Computed values

## monoclinic HfO2, As_{O} defect, O site with 3 Hf ligands, mean bond length 2.08 Å, net spin moment 1 μB when the charge is 0 and 0 μB when it is -1
HISS results
remark: one charge is never the lowest (negative U); this method missed its lab check
ε(0/1-) − Ev: 4.08 eV
Ec − ε(0/1-): 2.50 eV